{"formula": "Mg4Mn5Te3O18", "sg": "C2/c", "case": "(10-1) slab", "xc": "r2SCAN+U", "remark": "may be polar", "γ_surf [J m⁻²]": 1.02}
{"formula": "Y3BiO6", "sg": "R-3", "xc": "r2SCAN", "depth of the in-gap state of the self-trapped hole [eV]": 1.76, "energy gain upon hole self-trapping [eV]": 0.781}
{"formula": "BiRu2O6", "sg": "P-31m", "xc": "r2SCAN", "rigidity modulus [GPa]": 63, "elastic modulus (E) [GPa]": 166}
{"formula": "GaSe", "sg": "Pnnm", "measured": "GaSe (hexagonal): density = 5.03 g/cm³ (300 K)", "xc": "r2SCAN", "crystallographic density D_x [g/cm³]": 4.69, "formation energy with respect to competing phases [meV atom⁻¹]": 97, "cohesive energy of the solid [eV/atom]": 3.28}
{"formula": "Y12Co5Ga", "sg": "Immm", "xc": "r2SCAN", "maximum local magnetic moment [μ_B]": 1.53, "saturation magnetisation μ_0M_s [T]": 0.00, "magnitude of the spin polarization at the Fermi level [%]": 0.00, "ferromagnetic stabilization energy relative to the lowest competing magnetic order [meV per magnetic atom]": -18}
{"formula": "Pb27AuTi2O33", "sg": "P1", "xc": "r2SCAN+rVV10", "remark": "the magnetic order is undecided", "maximum local magnetic moment [μ_B]": 0.35, "saturation magnetisation μ_0M_s [T]": 0.01, "ferromagnetic stabilization energy relative to the lowest competing magnetic order [meV per magnetic atom]": 0.0}
{"formula": "Ni3In", "sg": "Pm-3m", "xc": "r2SCAN", "current spin polarisation (positive for majority spin) [%]": 10, "minimum plasma energy ħω_p over all directions [eV]": 4.52, "ħω_p (largest principal component) [eV]": 4.52, "resistivity × mean free path (ρλ) [10⁻¹⁶ Ω m²]": 11.4, "resistivity × electron MFP, best axis [10⁻¹⁶ Ω m²]": 11.4, "ρ × λ (worst-case axis) [10⁻¹⁶ Ω m²]": 11.4}
{"formula": "Pb2ZrTiO6", "sg": "I4mm", "case": "Sb on Ti's site", "xc": "the study of a defect (r2SCAN, against HSE06's band edges)", "defect formation enthalpy at mid-gap E_F under the growth conditions most favourable to the defect [eV]": -0.46}